First-principles data

ordered Mg₀.₅Cd₀.₅S₀.₂₅Te₀.₇₅ (Pmm2); WC (remark: doubtful: it includes the strain energy of another functional's geometry); heat of formation -0.7 eV atom⁻¹
Ba2PSbS6 (Fm-3m); PET-OMAD-S (machine-learned potential) (remark: without LO-TO splitting); ω_max(Γ) 310 1/cm
CuIn (P4/mmm), started as P4/mmm; PET-OMAD-S (machine-learned potential) (remark: doubtful: it relaxed to a cell whose proportions differ from the given one's by over 8%); heat of formation 0.1 eV atom⁻¹
TiPtS2Se2 (P2/m); LDA; average volume per atom 19 A^3/atom